Simulation summary

Formula	Case	Theory	Remark	Isotropic ⁶⁹Ga hyperfine coupling [MHz]	Principal ⁶⁹Ga hyperfine value (smallest in size) [MHz]	Principal ⁶⁹Ga hyperfine value (middle in size) [MHz]	Principal ⁶⁹Ga hyperfine value (largest in size) [MHz]
InGaZnO4 quenched into the amorphous state at 3 K ps⁻¹	Ga atom (neighbours O at 1.83, 1.87, 1.88 and 1.91 Å; nearest metal Zn at 2.98 Å; 4.57 Å from the defect) at an O vacancy (charge +1; the missing O was bonded to 2 Ga and 2 Zn; nearest metals Ga at 1.8 Å, Zn at 2.0 Å, Zn at 2.3 Å, Ga at 2.4 Å and Ga at 3.6 Å)	HSE06 on r2SCAN geometries	not checked against measurements; a learned potential made the glass; this method's Ga and In couplings were 30 to 70% too small in two measured radicals; the isotropic part lacks core polarization; this form is never the stable one in HSE06	56.7	54.4	54.6	61.2
am-Ga2O3	Ga atom (neighbours O at 1.87, 1.87, 1.93, 1.96 and 2.09 Å; nearest metal Ga at 2.96 Å; 4.58 Å from the defect) at an O vacancy holding one H (charge 0; as H on metal; the missing O was bonded to 3 Ga; nearest metals Ga at 1.8 Å, Ga at 2.0 Å, Ga at 2.2 Å, Ga at 3.2 Å and Ga at 3.3 Å)	DFT-r2SCAN	not checked against measurements; a learned potential made the glass; this method's Ga and In couplings were 30 to 70% too small in two measured radicals; the isotropic part lacks core polarization; this form is never the stable one in HSE06	41.5	40.5	41.5	42.5
a-GaZnO (Ga:Zn = 5:1)	Ga atom (neighbours O at 1.79, 1.84, 1.87 and 1.87 Å; nearest metal Zn at 3.02 Å; 4.48 Å from the defect) at an O vacancy (charge +1; the missing O was bonded to 3 Ga; nearest metals Ga at 1.6 Å, Ga at 2.3 Å, Ga at 2.5 Å, Ga at 2.9 Å and Ga at 3.3 Å)	DFT-r2SCAN	not checked against measurements; a learned potential made the glass; it may ionize in a larger cell; this method's Ga and In couplings were 30 to 70% too small in two measured radicals; the isotropic part lacks core polarization; this form is never the stable one in HSE06	97.0	95.0	95.0	102